Calculated properties

dilithium tetrachlorocuprate [C2/m] was studied in DFT-r2SCAN, where its hole mass (at 16° from c) equals 2.2 m_e, its hole mass (along b) equals 4.5 m_e and its hole mass (at 16° from the normal to the bc plane) equals 8.0 m_e.
PtBaP2O7 [Pnma] was studied in DFT-r2SCAN, where its hole mass (along b) equals 0.19 m_e.
Within r2SCAN+rVV10, LiInCl2 [Ima2] is found to have a hole mass (along c) of 0.43 m_e, a hole mass (along a) of 1.7 m_e and a hole mass (along b) of 2.2 m_e.
Within r2SCAN+U+rVV10, V2AtCl5 [Pm] is found to have a hole mass (at 7° from [101]) of 1.8 m_e and a hole mass (at 7° from [10−1]) of 5.8 m_e.
ZnCd4Ca3O8 [C2/m] was studied in DFT-r2SCAN, where its hole mass (along c) equals 0.65 m_e, its hole mass (along b) equals 0.92 m_e and its hole mass (normal to the bc plane) equals 12 m_e.
NiZnP4O12 [C2/c] was studied in r2SCAN+U, where its hole mass (along c) equals 3.1 m_e and its hole mass (along b) equals 4.3 m_e.
Within r2SCAN+rVV10, U3AgK3S8 [R-3m] is found to have a hole mass (in the ab plane) of 3.5 m_e.
Within r2SCAN+rVV10, Ag2LiCsCl4 [I-42m] is found to have a hole mass (in the ab plane) of 1.4 m_e and a hole mass (along c) of 2.4 m_e.
Within DFT-r2SCAN, MgCs2H4 [I4/mmm] is found to have a hole mass (in the ab plane) of 1.3 m_e and a hole mass (along c) of 1.1 m_e.
Within DFT-r2SCAN, Ta2LiSbO8 [Cmmm] is found to have a hole mass (along a) of 1.8 m_e, a hole mass (along c) of 1.9 m_e and a hole mass (along b) of 2.0 m_e.
Within r2SCAN+rVV10, InErRb2I6 [R-3] is found to have a hole mass (in the ab plane) of 1.3 m_e and a hole mass (along c) of 1.3 m_e.
Within r2SCAN+rVV10, C7H10FO7PS [P-1] is found to have a hole mass (at 3° from c) of 9.9 m_e and a hole mass (at 20° from b) of 42 m_e.
Sr2Cs3Br5Cl2 [I4/mmm] was studied in r2SCAN+rVV10, where its hole mass (in the ab plane) equals 4.1 m_e.
Within r2SCAN+rVV10, C8H5ClN2O [P21/c] is found to have a hole mass (along b) of 2.2 m_e and a hole mass (at 3° from a) of 18 m_e.
Within r2SCAN+U, BaMn2P2O8 [C2] is found to have a hole mass (along a) of 5.0 m_e and a hole mass (along b) of 9.3 m_e.
Within r2SCAN+rVV10, In3RbS5 [P2/m] is found to have a hole mass (along b) of 1.0 m_e, a hole mass (at 14° from a) of 4.4 m_e and a hole mass (at 14° from the normal to the ab plane) of 35 m_e.